[r2SCAN molecular dynamics] initially clean Al(110) with 17.8 F atoms added per nm², recoil ejection of F from the surface, PKA: outermost F with 2 F–Al bonds to the surface, E_PKA = 10.02 eV, direction: outward normal, cell: 0.90 nm², temperature: 0 K, one trajectory (remark: the fragment may still share charge with the slab where its flight was stopped): magnetic moment within the F's atomic spheres (at 5.48 fs) = 0.00 μB, magnetic moment within the F's atomic spheres (at 11.65 fs) = 0.00 μB, magnetic moment within the F's atomic spheres (at 17.64 fs) = 0.00 μB, magnetic moment within the F's atomic spheres (at 26.08 fs) = 0.00 μB, magnetic moment within the F's atomic spheres (at 36.04 fs) = 0.00 μB, magnetic moment within the F's atomic spheres (at 45.6 fs) = 0.00 μB
[r2SCAN molecular dynamics] m-ZrO₂(1̄11) fluorinated to 18.0 F atoms/nm², recoil ejection of F from the surface, F atom 0.86 Å below the topmost atom, with 2 F-Zr bonds to the surface, 8.146 eV recoil along the outward surface normal, 1.33 nm² cell, 0 K, single trajectory: magnetic moment within the F's atomic spheres (at 65.6 fs) = 0.50 μB